With r2SCAN, we obtain for AgSbO3 (Fd-3m) a per-atom electron population of the occupied Ag(4d) states of 9.9, a mean energy of the filled silver 4d states measured from the valence band edge of -1.49 eV, a per-atom electron population of the occupied Sb(5s) states of 0.6, a mean energy of the filled antimony 5s states measured from the valence band edge of -8.86 eV, a per-atom electron population of the occupied Sb(5p) states of 1.1 and a mean energy of the filled antimony 5p states measured from the valence band edge of -5.38 eV. Calculations on NaLa2OsO6 (P21/c) with r2SCAN yield a per-atom electron population of the occupied La(5d) states of 1.1, a mean energy of the filled lanthanum 5d states measured from the valence band edge of -3.85 eV, a per-atom electron population of the occupied La(4f) states of 0.2, a mean energy of the filled lanthanum 4f states measured from the valence band edge of -2.86 eV, a per-atom electron population of the occupied Os(5d) states of 5.2 and a mean energy of the filled osmium 5d states measured from the valence band edge of -4.35 eV. Calculations on Am₃TaO₇ (Cmcm, No. 63) with r2SCAN yield a per-atom electron population of the occupied O(2p) states of 4.8 and a mean energy of the filled oxygen 2p states measured from the valence band edge of -4.62 eV. Calculations on La₂YRh₄Sb₃ (P4̄m2, No. 115) with r2SCAN yield a per-atom electron population of the occupied La(5d) states of 2.1, a DOS-weighted average of E − EF over occupied La 5d states of -2.37 eV, a per-atom electron population of the occupied La(4f) states of 0.2, a DOS-weighted average of E − EF over occupied La 4f states of -1.81 eV, a per-atom electron population of the occupied Y(4d) states of 2.1 and a DOS-weighted average of E − EF over occupied Y 4d states of -2.62 eV. Calculations on Ca₂ScInO (P4/mmm, No. 123) with r2SCAN yield a per-atom electron population of the occupied Sc(3d) states of 1.7, a DOS-weighted average of E − EF over occupied Sc 3d states of -1.98 eV, a per-atom electron population of the occupied In(5s) states of 1.4, a DOS-weighted average of E − EF over occupied In 5s states of -5.54 eV, a per-atom electron population of the occupied In(5p) states of 3.5 and a DOS-weighted average of E − EF over occupied In 5p states of -1.38 eV. Calculations on Zr₄PdCu₃ (Cm, No. 8) with r2SCAN yield a per-atom electron population of the occupied Zr(4d) states of 3.1, a DOS-weighted average of E − EF over occupied Zr 4d states of -1.91 eV, a per-atom electron population of the occupied Pd(4d) states of 9.1, a DOS-weighted average of E − EF over occupied Pd 4d states of -4.22 eV, a per-atom electron population of the occupied Cu(3d) states of 9.6 and a DOS-weighted average of E − EF over occupied Cu 3d states of -3.52 eV. With r²SCAN+rVV10, we obtain for Na8Sb2S (C2/m) a per-atom electron population of the occupied Sb(5s) states of 1.7, a mean energy of the filled antimony 5s states measured from the valence band edge of -7.91 eV, a per-atom electron population of the occupied Sb(5p) states of 4.8, a mean energy of the filled antimony 5p states measured from the valence band edge of -0.95 eV, a per-atom electron population of the occupied S(3p) states of 5.3 and a mean energy of the filled sulfur 3p states measured from the valence band edge of -2.56 eV. Calculations on ordered RhIn₀.₂₅Ga₀.₇₅ (I4/mmm, No. 139) with r2SCAN yield a per-atom electron population of the occupied Ga(4s) states of 1.0, a DOS-weighted average of E − EF over occupied Ga 4s states of -7.97 eV, a per-atom electron population of the occupied Ga(4p) states of 2.0 and a DOS-weighted average of E − EF over occupied Ga 4p states of -4.58 eV. With r²SCAN+U, we obtain for TaNbV2O6 (R3) a per-atom electron population of the occupied Ta(5d) states of 2.5, a mean energy of the filled tantalum 5d states measured from the valence band edge of -6.94 eV, a per-atom electron population of the occupied Nb(4d) states of 3.2, a mean energy of the filled niobium 4d states measured from the valence band edge of -3.71 eV, a per-atom electron population of the occupied V(3d) states of 3.5 and a mean energy of the filled vanadium 3d states measured from the valence band edge of -2.23 eV. Calculations on Sc₆AsO₁₂ (R3̄, No. 148) with r2SCAN yield a per-atom electron population of the occupied Sc(3d) states of 1.2, a DOS-weighted average of E − EF over occupied Sc 3d states of -2.49 eV, a per-atom electron population of the occupied As(4s) states of 0.6, a DOS-weighted average of E − EF over occupied As 4s states of -8.79 eV, a per-atom electron population of the occupied As(4p) states of 1.1 and a DOS-weighted average of E − EF over occupied As 4p states of -5.11 eV. Calculations on LaNb₃O₉ (C2, No. 5) with r2SCAN yield a per-atom electron population of the occupied La(5d) states of 1.0, a mean energy of the filled lanthanum 5d states measured from the valence band edge of -2.80 eV, a per-atom electron population of the occupied La(4f) states of 0.2, a mean energy of the filled lanthanum 4f states measured from the valence band edge of -1.67 eV, a per-atom electron population of the occupied Nb(4d) states of 2.4 and a mean energy of the filled niobium 4d states measured from the valence band edge of -3.81 eV. Calculations on La8Bi3Sb3 (C2) with r²SCAN+rVV10 yield a per-atom electron population of the occupied La(5d) states of 2.2, a DOS-weighted average of E − EF over occupied La 5d states of -2.05 eV, a per-atom electron population of the occupied La(4f) states of 0.1, a DOS-weighted average of E − EF over occupied La 4f states of -1.67 eV, a per-atom electron population of the occupied Bi(6s) states of 1.6 and a DOS-weighted average of E − EF over occupied Bi 6s states of -10.91 eV. Calculations on C₁₅H₁₂Ag₂N₄O₆S (P1̄, No. 2) with r²SCAN+rVV10 yield a per-atom electron population of the occupied Ag(4d) states of 9.9, a mean energy of the filled silver 4d states measured from the valence band edge of -2.09 eV, a per-atom electron population of the occupied C(2p) states of 2.8, a mean energy of the filled carbon 2p states measured from the valence band edge of -5.37 eV, a per-atom electron population of the occupied O(2p) states of 4.5 and a mean energy of the filled oxygen 2p states measured from the valence band edge of -3.78 eV. With r²SCAN+rVV10, we obtain for RbCdI₃·H₂O (Cc, No. 9) a per-atom electron population of the occupied H(1s) states of 0.4, a mean energy of the filled hydrogen 1s states measured from the valence band edge of -7.39 eV, a per-atom electron population of the occupied I(5p) states of 5.6 and a mean energy of the filled iodine 5p states measured from the valence band edge of -1.04 eV. With r2SCAN, we obtain for YMg₃Pd₄ (P4/mmm, No. 123) a per-atom electron population of the occupied Y(4d) states of 2.2, a DOS-weighted average of E − EF over occupied Y 4d states of -2.83 eV, a per-atom electron population of the occupied Pd(4d) states of 9.5 and a DOS-weighted average of E − EF over occupied Pd 4d states of -3.30 eV. Calculations on C₁₈H₃₄Ge₄S₂ (P1̄, No. 2) with r²SCAN+rVV10 yield a per-atom electron population of the occupied H(1s) states of 0.6, a mean energy of the filled hydrogen 1s states measured from the valence band edge of -5.15 eV, a per-atom electron population of the occupied S(3p) states of 3.9 and a mean energy of the filled sulfur 3p states measured from the valence band edge of -4.01 eV. Calculations on Ba₄MgTa₁₀O₃₀ (Imm2, No. 44) with r2SCAN yield a per-atom electron population of the occupied Ba(5p) states of 5.9, a mean energy of the filled barium 5p states measured from the valence band edge of -10.68 eV, a per-atom electron population of the occupied Ta(5d) states of 2.3, a mean energy of the filled tantalum 5d states measured from the valence band edge of -3.80 eV, a per-atom electron population of the occupied O(2p) states of 5.0 and a mean energy of the filled oxygen 2p states measured from the valence band edge of -2.38 eV. With r2SCAN, we obtain for LaYGe2 (Amm2) a per-atom electron population of the occupied La(5d) states of 2.3, a DOS-weighted average of E − EF over occupied La 5d states of -2.14 eV, a per-atom electron population of the occupied La(4f) states of 0.1, a DOS-weighted average of E − EF over occupied La 4f states of -1.77 eV, a per-atom electron population of the occupied Y(4d) states of 2.0 and a DOS-weighted average of E − EF over occupied Y 4d states of -1.91 eV. Calculations on LaZn₂Al₂ (P4/nmm, No. 129) with r2SCAN yield a per-atom electron population of the occupied La(5d) states of 2.6, a DOS-weighted average of E − EF over occupied La 5d states of -2.05 eV, a per-atom electron population of the occupied La(4f) states of 0.1, a DOS-weighted average of E − EF over occupied La 4f states of -1.56 eV, a per-atom electron population of the occupied Zn(3d) states of 9.9 and a DOS-weighted average of E − EF over occupied Zn 3d states of -7.53 eV. Calculations on Tl3MoCl7 (Cm) with r²SCAN+U+rVV10 yield a per-atom electron population of the occupied Tl(6s) states of 1.9, a mean energy of the filled thallium 6s states measured from the valence band edge of -3.23 eV, a per-atom electron population of the occupied Tl(6p) states of 0.8, a per-atom electron population of the occupied Mo(4d) states of 4.4, a per-atom electron population of the occupied Cl(3p) states of 5.4 and a mean energy of the filled chlorine 3p states measured from the valence band edge of -2.38 eV. Calculations on Cs₂HgTeBr₆ (Fm3̄m, No. 225) with r²SCAN+rVV10 yield a per-atom electron population of the occupied Cs(5p) states of 6.0, a DOS-weighted average of E − EF over occupied Cs 5p states of -9.30 eV, a per-atom electron population of the occupied Hg(5d) states of 10, a DOS-weighted average of E − EF over occupied Hg 5d states of -6.97 eV, a per-atom electron population of the occupied Te(5s) states of 2.0 and a DOS-weighted average of E − EF over occupied Te 5s states of -12.41 eV. With r2SCAN, we obtain for La₂Pd₃GaSn₄ (P4̄m2, No. 115) a per-atom electron population of the occupied Sn(5p) states of 2.7 and a DOS-weighted average of E − EF over occupied Sn 5p states of -3.09 eV. With r2SCAN, we obtain for Y2Rh4Ge3 (Cmce) a per-atom electron population of the occupied Y(4d) states of 2.0, a DOS-weighted average of E − EF over occupied Y 4d states of -2.88 eV, a per-atom electron population of the occupied Rh(4d) states of 8.4, a DOS-weighted average of E − EF over occupied Rh 4d states of -2.83 eV, a per-atom electron population of the occupied Ge(4s) states of 1.3 and a DOS-weighted average of E − EF over occupied Ge 4s states of -9.57 eV. With r2SCAN, we obtain for Nd₄Ge₃S₁₂ (R3c, No. 161) a per-atom electron population of the occupied Nd(5d) states of 1.7, a per-atom electron population of the occupied Ge(4s) states of 1.2, a mean energy of the filled germanium 4s states measured from the valence band edge of -9.91 eV, a per-atom electron population of the occupied Ge(4p) states of 2.2, a per-atom electron population of the occupied S(3p) states of 4.6 and a mean energy of the filled sulfur 3p states measured from the valence band edge of -2.15 eV.